Simulation summary

compound; space group; system; method; remark; saddle-point energy relative to the initial state [eV]
iridium; Fm3̄m; impurity-diffusion jump of one niobium atom into a neighboring iridium vacancy, jump vector (0, 0.5, 0.5) in fractional coordinates, jump length 2.72 Å; DFT-PBEsol; not checked against measurements; 2.24
Rh; Fm-3m; jump of one solute Ni atom into a neighboring Rh vacancy, 2.69 Å jump with fractional vector 0, 0.5, 0.5; RPBE; "not checked against measurements; not relaxed in its magnetic state"; 1.09
molybdenum; Im3̄m; impurity-diffusion jump of one zinc atom into a neighboring molybdenum vacancy, jump vector (0.5, 0.5, 0.5) in fractional coordinates, jump length 2.73 Å; DFT-PBEsol; not checked against measurements; 0.44
elemental ruthenium; P6₃/mmc; impurity-diffusion jump of one hafnium atom into a neighboring ruthenium vacancy, jump vector (1, 1, 0) in fractional coordinates, jump length 2.7 Å; DFT-PBEsol; not checked against measurements; 1.06
rhodium monosilicide; Pnma; vacancy-mediated Rh self-diffusion jump, jump vector (0, -1, 0) in fractional coordinates, jump length 3.09 Å; RPBE; not checked against measurements; 2.48
PtSi; Pnma; jump of one host Si atom into a neighboring Si vacancy, 3.56 Å jump with fractional vector 0.14, -0.5, -0.5; DFT-PBEsol; "not checked against measurements; the crystal distorts easily, so it may depend on the cell"; 1.54
gold; Fm3̄m; impurity-diffusion jump of one vanadium atom into a neighboring gold vacancy, jump vector (0, 0.5, 0.5) in fractional coordinates, jump length 2.92 Å; DFT-PBEsol; "not checked against measurements; sensitive to the k-points; not relaxed in its magnetic state"; 0.99
iridium monosilicide; Pnma; vacancy-mediated Ir self-diffusion jump, jump vector (0, -0.5, -0.41) in fractional coordinates, jump length 3.04 Å; DFT-r2SCAN; "not checked against measurements; the crystal distorts easily, so it may depend on the cell; may depend on the cell's size"; 2.39
columbium; Im3̄m; impurity-diffusion jump of one copper atom into a neighboring niobium vacancy, jump vector (0.5, 0.5, 0.5) in fractional coordinates, jump length 2.86 Å; DFT-PBEsol; not checked against measurements; 0.89
Al₃Pt₂; P3̄m1; vacancy-mediated Pt self-diffusion jump, jump vector (1, 1, 0) in fractional coordinates, jump length 4.21 Å; DFT-PBEsol; "not checked against measurements; the jump passes through an intermediate minimum"; 2.88
W; Im-3m; jump of one solute Ti atom into a neighboring W vacancy, 2.74 Å jump with fractional vector 0.5, 0.5, 0.5; DFT-PBEsol; not checked against measurements; 1.32
AlZr; Cmcm; vacancy-mediated Al self-diffusion jump, jump vector (1, -0.14, 0.5) in fractional coordinates, jump length 4.28 Å; DFT-PBEsol; "not checked against measurements; not relaxed in its magnetic state; may depend on the cell's size; another atom leaves its site on the way"; 4.57